Hf2MoSiC4 in P3m1, ordered P3m1 structure with 30% unlike-atom pairs by SOGGA11 (remark: doubtful: it includes the strain energy of another functional's geometry) => formation energy -0.18 eV/atom
LiAlS2 in I-42d by vdW-DF3-opt1 => volume 19.5 Å³/atom